| Crystal | Symmetry | Case | Method | Remark | -d ln D/d(1/k_BT) at 300 °C, D being the net-transport (not tracer) diffusivity of Co [eV] |
|---|---|---|---|---|---|
| cubic CoSi₂ | #225 | Si-rich by 0.2 at.% | PBEsol + transition-state theory with r²SCAN vibrations | the same calculation in r2SCAN missed its lab check on diffusion in compounds; a lower path may exist | 2.55 |